DFT results

Q: What does PBEsol on HSE06 geometries give for a Ge_Y-O_i pair in cubic Y2O3 (Ia-3, #206) (charge 0, spin 1/2, on the Y site with 6 O at a mean 2.28 Å, about C1 symmetry, nucleus: O with 3 Y at 2.17 to 2.44 Å and 1 O at 2.19 Å, part of the defect and with the most spin) (remark: this charge is never the stable one)?
A: The ¹⁷O isotropic hyperfine coupling constant is -27.0 MHz, the anisotropic part b of the ¹⁷O hyperfine interaction (A∥ = a_iso + 2b) is -98.0 MHz, the quadrupolar coupling constant χ of oxygen-17 is -9.57 MHz and the local spin population from Voronoi analysis is 0.630 electrons.

Q: What does DFT-HSE06 give for a Cl_O-La_Zr pair in monoclinic ZrO2 (P2_1/c, #14) (charge +1, spin 1/2, on the O site with 3 Zr at a mean 2.09 Å, about C1 symmetry, nucleus: O with 3 Zr at 2.22 to 2.32 Å and 1 Cl at 2.35 Å, with the most spin) (remark: this charge is never the stable one)?
A: The ¹⁷O isotropic hyperfine coupling constant is -51.0 MHz, the anisotropic part b of the ¹⁷O hyperfine interaction (A∥ = a_iso + 2b) is -118 MHz, the quadrupolar coupling constant χ of oxygen-17 is -12.7 MHz, the η_EFG is 0.19, the local spin population from Voronoi analysis is 0.762 electrons and the atomic s spin population ρs (PAW sphere) is 0.012 electrons.

Q: What does PBEsol on HSE06 geometries give for Al on Hf's site next to interstitial H in HfZrO4 (Pc) (polar orthorhombic phase, Hf and Zr in alternate (001) planes, charge +1, spin 1/2, about C1 symmetry, nucleus: O with 2 Zr at 2.13 to 2.33 Å and 2 Hf at 2.17 to 2.22 Å, 2.75 Å from the atom with the most spin) (remark: a lower, rearranged state exists)?
A: The ¹⁷O isotropic hyperfine coupling constant is -2.15 MHz, the anisotropic part b of the ¹⁷O hyperfine interaction (A∥ = a_iso + 2b) is -3.42 MHz, the quadrupolar coupling constant χ of oxygen-17 is -1.36 MHz and the local spin population from Voronoi analysis is 0.019 electrons.

Task: estimate the DFT-HSE06 result for Sn on Hf's site next to Ti on Hf's site in monoclinic HfO2 (P21/c) (charge -1, spin 1/2, about C1 symmetry, nucleus: O with 1 Ti at 2.02 Å and 2 Hf at 2.03 to 2.09 Å, 2.02 Å from the atom with the most spin).
Answer: ¹⁷O isotropic hyperfine coupling constant 4.66 MHz, anisotropic part b of the ¹⁷O hyperfine interaction (A∥ = a_iso + 2b) -1.83 MHz, quadrupolar coupling constant χ of oxygen-17 -1.10 MHz, η_EFG 0.48, local spin population from Voronoi analysis 0.010 electrons and atomic s spin population ρs (PAW sphere) -0.001 electrons

Q: What does DFT-HSE06 give for a Cl_O-Zn_Al pair in α-Al2O3 (charge +1, spin 1/2, about C1 symmetry, nucleus: O with 3 Al at 1.87 to 2.03 Å, with the most spin)?
A: The ¹⁷O isotropic hyperfine coupling constant is -52.6 MHz, the anisotropic part b of the ¹⁷O hyperfine interaction (A∥ = a_iso + 2b) is -116 MHz, the quadrupolar coupling constant χ of oxygen-17 is -12.0 MHz, the η_EFG is 0.27, the local spin population from Voronoi analysis is 0.741 electrons and the atomic s spin population ρs (PAW sphere) is 0.012 electrons.

Task: estimate the DFT-HSE06 result for Ti_Mg in MgO (Fm-3m, #225) (charge +1, spin 1/2, about D4h symmetry, nucleus: O with 1 Ti at 2.01 Å and 5 Mg at 2.14 to 2.21 Å, 2.01 Å from the atom with the most spin, mean of 2 alike).
Answer: ¹⁷O isotropic hyperfine coupling constant 2.21 MHz, anisotropic part b of the ¹⁷O hyperfine interaction (A∥ = a_iso + 2b) -0.37 MHz, quadrupolar coupling constant χ of oxygen-17 -0.17 MHz, η_EFG 0.00, local spin population from Voronoi analysis -0.006 electrons and site-projected net spin of p character (PAW sphere) -0.010 electrons

Task: estimate the DFT-HSE06 result for Cr_Ti in anatase TiO2 (I4_1/amd, #141) (charge +1, spin 1/2, about Cs symmetry, nucleus: O with 2 Ti at 1.93 to 1.96 Å and 1 Cr at 1.98 Å, 1.98 Å from the atom with the most spin).
Answer: ¹⁷O isotropic hyperfine coupling constant 2.42 MHz, anisotropic part b of the ¹⁷O hyperfine interaction (A∥ = a_iso + 2b) 2.21 MHz, quadrupolar coupling constant χ of oxygen-17 -3.13 MHz, η_EFG 0.28, local spin population from Voronoi analysis -0.013 electrons and atomic s spin population ρs (PAW sphere) -0.001 electrons

Task: estimate the DD-PBE0 on HSE06 geometries result for a N_O-Sr_La pair in A-type La2O3 (charge +3, spin 1/2, on the O site with 4 La at a mean 2.39 Å, about C1 symmetry, nucleus: O with 1 N at 1.35 Å, 1 Sr at 2.45 Å and 3 La at 2.52 to 3.26 Å, 1.35 Å from the atom with the most spin, mean of 2 alike).
Answer: ¹⁷O isotropic hyperfine coupling constant -20.3 MHz, anisotropic part b of the ¹⁷O hyperfine interaction (A∥ = a_iso + 2b) -34.2 MHz, quadrupolar coupling constant χ of oxygen-17 -12.3 MHz and local spin population from Voronoi analysis 0.188 electrons